DFT results

r2SCAN+rVV10 gives BaPdCu (No. 187) a ρ_calc of 6.93 g/cm3, an E_coh per atom of 3.90 eV/atom and a density of states at the Fermi level of 0.362 per eV per atom.
r2SCAN+U predicts that MgTaV2O6 (No. 1) has a ρ_calc of 6.24 g/cm3 and a formation energy with respect to competing phases of 21 meV atom⁻¹.
PBEsol predicts that ordered Mg0.5Zn0.5O (No. 156) has a ρ_calc of 4.27 g/cm3 and a formation energy with respect to competing phases of 53 meV atom⁻¹.
r2SCAN+U predicts that SrCu10O6 (No. 52) has a ρ_calc of 5.72 g/cm3 and a formation energy with respect to competing phases of 23 meV atom⁻¹.
HSE06 predicts that Li2BaY2Sc2Te6 (No. 166) has a ρ_calc of 5.43 g/cm3 and a formation energy with respect to competing phases of 76 meV atom⁻¹.
r2SCAN gives ZnSc8Hf3Zr4N16 (No. 160) a ρ_calc of 6.97 g/cm3, a formation energy with respect to competing phases of 31 meV atom⁻¹, an E_coh per atom of 6.74 eV/atom and a density of states at the Fermi level of 0.18 per eV per atom.
r2SCAN predicts that ZnCrO4 (No. 63) has a ρ_calc of 4.21 g/cm3, a formation energy with respect to competing phases of -44 meV atom⁻¹ and an E_coh per atom of 4.49 eV/atom.
r2SCAN gives BaPd2P2 (No. 139) a ρ_calc of 7.21 g/cm3, a formation energy with respect to competing phases of 81 meV atom⁻¹, an E_coh per atom of 4.22 eV/atom and a density of states at the Fermi level of 0.38 per eV per atom.